PET-OMat-S+D3(BJ) (machine-learned potential) gives Ge substituting for In in InAl4P5 (space group I-4m2) (1 in 5) a substitutional energy of 0.38 eV.
r2SCAN meta-GGA predicts that aluminum replacing nickel (next to 4 Ir and 8 Ni) in Ni2RhIr (space group No. 99) (1 out of 16) (remark: doubtful) has a substitutional energy of -1.78 eV.